Computed values

[HSE06 ΔSCF on r²SCAN+rVV10 geometries] adsorbate-free β-Ga2O3(010), C atom (in C4H10Ga; bonded to 3 H and C; 2.4 Å above the adsorbate-free surface's top heavy atom) of reacted GaEt3 (split into C4H10Ga (on O) and C2H5 (on Ga)), adsorption density 0.73 nm⁻² (remark: not checked against measurements; the surface is metastable, as it has a lower form; other products may be lower): shift in carbon 1s binding energy from that of carbon bonded to 3 H and one C in gaseous triethylgallium (TEG) = -0.24 eV
[PBEsol ΔSCF on r²SCAN+rVV10 geometries] hydroxylated m-HfO2(-111) with 2.3 terminal OH, 2.3 bridging OH and 2.3 H2O per nm², C atom (in C2H6In; bonded to 3 H and In; one of 2 alike) of the adsorbed product of the step O-H* + InMe3 → O-InMe2* + CH4, adsorption density 0.76 nm⁻² (remark: not checked against measurements; the product may have lower forms): C 1s core-electron binding energy shift (ΔCEBE) from C attached to 3 H and one In in gaseous Me3In = -0.64 eV
[PBEsol ΔSCF on r²SCAN+rVV10 geometries] (101) face of alpha-cristobalite SiO2 carrying 4.9 hydroxyls per square nanometre as single silanols, C atom (in C2H7NSSb; bonded to 3 H and N; one of 2 alike) of the adsorbed product of the step O-Sb(NMe2)2* + H2S → O-Sb(NMe2)(SH)* + HNMe2 (earlier: Sb(NMe2)3 binds at O-H and loses NMe2 as HNMe2), adsorption density 0.61 nm⁻² (remark: not checked against measurements; the product may have lower forms; less sure, as electrons probably drifted into a level that the hole pulls down): core-level C 1s binding-energy shift (relative to C bonded to 3 H and N in gaseous Sb(NMe2)3) = 0.54 eV
[PBEsol ΔSCF on r²SCAN+rVV10 geometries] hydroxylated monoclinic ZrO2(-111) surface (4.5 bridging OH/nm²), C atom (in C6H6N; bonded to H and 2 C, and to Zr of the surface) of the adsorbed product of the step OH* + aniline → NHPh* + H2O, adsorption density 0.75 nm⁻² (remark: not checked against measurements; the product may have lower forms): core-level C 1s binding-energy shift (relative to C bonded to H and 2 C in gaseous aniline, C-C 1.39 to 1.40 Å) = -1.40 eV
[HSE06 ΔSCF on r²SCAN+rVV10 geometries] hydroxyl-covered anatase TiO2(001) with a terminal OH density of 4.7 × 10¹⁴ cm⁻², C atom (in C11H19O2Ti; bonded to 3 H and C; 4.4 Å above the adsorbate-free surface's top heavy atom; one of 3 alike) of the adsorbed product of the step O-Ti(C5Me5)(OMe)2* + H2O → O-Ti(C5Me5)(OH)(OMe)* + MeOH (earlier: Ti(C5Me5)(OMe)3 binds at O-H and loses OMe as MeOH), adsorption density 0.78 nm⁻² (remark: not checked against measurements; the real surface's full reconstruction is left out; the product may have lower forms): core-level C 1s binding-energy shift (relative to C bonded to 3 H and C in gaseous Ti(C5Me5)(OMe)3) = 0.96 eV
[r²SCAN ΔSCF on r²SCAN+rVV10 geometries] clean α-Al2O3(0001) slab, C atom (bonded to 3 H and N; C-N 1.45 Å; one of 8 alike) of intact adsorbed Ta(NMe2)5, adsorption density 0.73 nm⁻² (remark: not checked against measurements; partly dissociated, with a bond stretched by over 18%; at best metastable, as a reacted form is lower): core-level C 1s binding-energy shift relative to C bonded to 3 H and N in gaseous Ta(NMe2)5 = -0.04 eV, initial-state part of the C 1s shift (relative to C bonded to 3 H and N in gaseous Ta(NMe2)5) = 1.05 eV, final-state (screening) part of the C 1s shift (relative to C bonded to 3 H and N in gaseous Ta(NMe2)5) = -1.09 eV
[CCSD(T) with a fixed core hole on r²SCAN+rVV10 geometries] gaseous propene, C atom (bonded to 2 H and C), isolated molecular species: ΔBE(C 1s) vs. gas-phase CH4 (reference C bonded to 4 H) = -0.53 eV
[r²SCAN ΔSCF on r²SCAN+rVV10 geometries] p(2×1)-O/Mo(110) (0.5 ML, threefold hollow), C atom (in C13H17HfO; bonded to 3 H and C; 3.0 Å above the adsorbate-free surface's top heavy atom) of reacted Hf(MeCp)2Me(OMe) (split into C13H17HfO (on Mo and O) and CH3 (on Mo)), adsorption density 0.55 nm⁻² (remark: not checked against measurements; other products may be lower): core-level C 1s binding-energy shift (relative to C bonded to 3 H and C in gaseous Hf(MeCp)2Me(OMe), after adding the adsorbate-free surface's work function) = -0.28 eV, initial-state part of the C 1s shift (relative to C bonded to 3 H and C in gaseous Hf(MeCp)2Me(OMe), after adding the adsorbate-free surface's work function) = 1.15 eV, final-state (screening) part of the C 1s shift (relative to C bonded to 3 H and C in gaseous Hf(MeCp)2Me(OMe), after adding the adsorbate-free surface's work function) = -1.43 eV
[HSE06 ΔSCF on r²SCAN+rVV10 geometries] fluorinated bixbyite In2O3(111), with 3.4 bridging F per nm², C atom (in C5HF6O2; bonded to H and 2 C) of reacted hexafluoroacetylacetone (enol) (split into C5HF6O2 (on In) and H (on O)), coverage 0.56 per nm² (remark: not checked against measurements; other products may be lower): C 1s core-electron binding energy shift (ΔCEBE) relative to C bonded to H and 2 C in the free Hhfac molecule = -1.36 eV
[r²SCAN ΔSCF on r²SCAN+rVV10 geometries] bare GaN(10-10), C atom (in CH3; bonded to 3 H, and to Ga of the surface) of reacted Pt(MeCp)Me3 (split into C8H13Pt (on Ga and N) and CH3 (on Ga)), coverage 1.01 per nm² (remark: not checked against measurements; other products may be lower): core-level C 1s binding-energy shift (relative to C bonded to 3 H and Pt in gaseous Pt(MeCp)Me3) = -0.82 eV, initial-state part of the C 1s shift (relative to C bonded to 3 H and Pt in gaseous Pt(MeCp)Me3) = 0.16 eV, final-state (screening) part of the C 1s shift (relative to C bonded to 3 H and Pt in gaseous Pt(MeCp)Me3) = -0.98 eV
[r²SCAN ΔSCF on r²SCAN+rVV10 geometries] a-InGaZnO4 (6.9 OH/nm²), C atom (bonded to 3 H and C; one of 2 alike) of intact adsorbed ZnEt2, adsorption density 0.43 nm⁻² (remark: not checked against measurements; one small patch, and a learned potential made the glass; the surface is metastable, as it has a lower form): C 1s BE shift relative to C bonded to 3 H and C in isolated gas-phase DEZ = -1.27 eV, initial-state part of the C 1s shift (relative to C bonded to 3 H and C in gaseous ZnEt2) = -0.02 eV, final-state (screening) component of the C 1s core-level shift relative to C bonded to 3 H and one C neighbour in gaseous diethylzinc = -1.25 eV
[HSE06 ΔSCF] SiO2 on the (0001) and (000-1) surfaces of 4H-SiC, C atom (bonded to 4 Si at 1.87 to 1.97 Å; 3.1 Å from the defect's centre; 1.3 Å into the 4H-SiC from the interface at the Si face (0001) of 4H-SiC) at a C vacancy (charge +2; 3.8 Å into the 4H-SiC from the interface at the Si face (0001) of 4H-SiC) in a stack (remark: atoms' shifts narrowly missed their lab check; one small model of the interface): ΔE_B(C 1s) relative to the same atom in the defect-free system = 0.96 eV